Calculated properties

According to HSE06-D3(BJ)//r2SCAN+rVV10 with a ωB97M-V cluster correction, the etch step (*Si)GeH3 + H2O(g) → *SiH + GeH3(OH)(g) (H2O breaking the last Ge-Si back bond) on H-terminated Si(111) (one H per surface Si atom) (1.15 nm² cell) (remark: r2SCAN+rVV10 missed its lab check on barriers) has a ΔE‡ relative to the adsorbed reactants of 1.92 eV, an energy of the transition state with respect to the infinitely separated reactants of 1.81 eV, a reverse barrier from the adsorbed products of 1.63 eV and an overall reaction barrier, taken as the greatest climb from any state to a later one on the energy profile including desorption of 1.92 eV.
According to HSE06-D3(BJ)//r2SCAN+rVV10, the etch step (*O)SiF3 + PF3(g) → *OPF2 + SiF4(g) (PF3 breaking the last Si-O back bond; once the site has reacted with 2 HF) on amorphous SiO₂ with a surface OH density of 4.1 nm⁻² (at the Si that starts bonded to F at 1.56, F at 1.57, F at 1.57 and O at 1.60 Å, whose 1.60 Å bond breaks, 1.45 nm² cell) (remark: r2SCAN+rVV10 missed its lab check on barriers; a higher saddle may lie on the way; one patch of a glass that a learned potential made; one site of one small amorphous model; the surface is metastable, as it has a lower form) has a ΔE‡ relative to the adsorbed reactants of 1.88 eV, an energy of the transition state with respect to the infinitely separated reactants of 1.55 eV, a reverse barrier from the adsorbed products of 1.41 eV and an overall reaction barrier, taken as the greatest climb from any state to a later one on the energy profile including desorption of 1.88 eV.